Calculated properties

crystal & symmetry & case & theory & remark & electronic DOS in a window of about ±0.2 eV centered on the Fermi energy [states/eV per atom] \\
\hline
tetragonal Ga2 Pt4 Sr1(001) slab & P4$_{2}$/mnm & d$_{slab}$ = 8.0 Å & optB88-vdW & doubtful & 0.380 \\